Calculated properties

A two-dimensional structure of monoclinic HfZrSe2Te2 in Pm (layer number N = 1) was studied in LDA, where its work function φ equals 5.10 eV.

Within PBEsol, the orthorhombic CdZnSSe(010) surface in Pmc2_1 (14.1-Å-thick slab) is found to have a surface energy of 0.39 J m-2.

monoclinic BiSbBr6 in C2 was studied in MS2, where its effective mass of electrons equals 0.66 m0.

Within PBE, rhombohedral TlSbPF in R3m is found to have a length of lattice vector a of 3.834 angstrom and a lattice parameter c of 24.35 angstrom.

A two-dimensional structure of rhombohedral FePSe3 in R-3 (layer number N = 1) was studied in PBE+D3(BJ) (remark: doubtful), where its E_f equals -0.08 eV/atom.

rhombohedral Al5PAs3Sb in R3m was studied in PBE, where its harmonic mean of the directional hole effective masses equals 0.289 m0.

Within PBE, tetragonal IrPt in P4/mmm is found to have a ρ0 × λ (∥ c) of 3.642 10⁻¹⁶ Ω m².

An As_Si center in orthorhombic Ta2Si in Ibam (1-in-8 doping, with -1% equibiaxial strain parallel to (100)) was studied in LDA, where its mean density of states in a window of roughly ±0.4 eV centred on EF equals 0.597 states/eV per atom.